Computed values

Compound	Symmetry	Functional	Calculated direct gap Eg,dir [eV]
S	P3121	r2SCAN+D3(BJ)	2.574